1. Cu2GaBTe2Se2 in C2: TASK average electron effective mass 0.26 m0
2. CdZn₄S₅ in No. 119: hybrid DFT (HSE06) average electron effective mass 0.20 m0
3. TaCa₂N₃ in No. 15: DFT-LDA average electron effective mass 0.46 m0
4. OsBeSi in No. 107: mBJ average electron effective mass 0.55 m0
5. Bi₂Sn₂STe₄ in No. 160: r2SCAN+rVV10 (remark: doubtful) average electron effective mass 0.23 m0
6. AuCsS₃ in No. 15: rSCAN (remark: doubtful) average electron effective mass 1.02 m0
7. ZnBaAsH in No. 129: hybrid DFT (HSE06) average electron effective mass 0.21 m0
8. B₃NP₂ in No. 44: DFT (r2SCAN) average electron effective mass 0.36 m0
9. Ga₃PtPd₂Zr₃Li₃ in No. 44: DFT (PBEsol) (remark: doubtful) average electron effective mass 1.43 m0
10. SnSi5 in I-4m2: mBJ average electron effective mass 0.31 m0
11. Ga₅As₄Sb in No. 8: hybrid DFT (HSE06) average electron effective mass 0.05 m0
12. Zn₄Be₂Se₄STe in No. 1: AM05 average electron effective mass 0.18 m0
13. ZnCd₅Se₂Te₄ in No. 156: SCAN+rVV10 average electron effective mass 0.08 m0
14. VCa₂O₃ in No. 12: DFT (PBEsol) (remark: doubtful) average electron effective mass 0.93 m0
15. Ba2SrSc4O9 in R-3m: DFT-LDA (remark: doubtful) average electron effective mass 0.66 m0
16. RhBaO₆I in No. 149: AM05 average electron effective mass 1.21 m0
17. AuRb₃I₂ in No. 71: DFT (r2SCAN) (remark: doubtful) average electron effective mass 1.13 m0
18. RhTiAs in No. 216: DFT-LDA average electron effective mass 0.60 m0
19. Al₂CS in No. 115: DFT (r2SCAN) average electron effective mass 0.27 m0
20. Ac₄Se₃SBr₄ in No. 121: DFT (r2SCAN) average electron effective mass 0.58 m0
21. BaSn2O3 in C2/c: TASK (remark: doubtful) average electron effective mass 0.57 m0
22. ZnNaKS₂ in No. 15: DFT (r2SCAN) average electron effective mass 0.29 m0
23. LaNaTe₂ in No. 166: OFR2 average electron effective mass 0.50 m0
24. CaSb₂SnO₆ in No. 146: DFT (r2SCAN) average electron effective mass 0.65 m0
25. SnCdBeSiP₄ in No. 82: DFT (r2SCAN) average electron effective mass 0.31 m0
26. LiZn2GaO4 in I-42m: DFT (r2SCAN) average electron effective mass 0.30 m0
27. ZrHfLu₂N₂O₄ in No. 5: DFT (r2SCAN) average electron effective mass 0.58 m0
28. RbIF₂ in No. 194: PBEsol+D3(BJ) average electron effective mass 0.83 m0
29. SrRbCsS₂O₈ in No. 160: DFT-LDA average electron effective mass 0.47 m0
30. KNa2YCl6 in R3: DFT (r2SCAN) (remark: doubtful) average electron effective mass 5.76 m0
31. In₂BP₃ in No. 44: rMS-RPBEl average electron effective mass 0.35 m0
32. Cs₂SI₄Br₂ in No. 139: r2SCAN+D3(BJ)-ATM average electron effective mass 0.30 m0